* diamond cubic Si in Fd-3m, Ge on Si's site next to interstitial Cu, charge 0, spin 1/2, about C2v symmetry, nucleus: Si with 3 Si at 2.35 to 2.38 Å, 1 Ge at 2.44 Å and 1 Cu at 2.45 Å, 2.45 Å from the atom with the most spin, mean of 2 alike: HSE06 (remark: probably depends on the cell's size; the isotropic part lacks core polarization) principal ²⁹Si hyperfine value (smallest in size) -23.3 MHz, principal ²⁹Si hyperfine value (middle in size) -24.1 MHz, principal ²⁹Si hyperfine value (largest in size) -24.5 MHz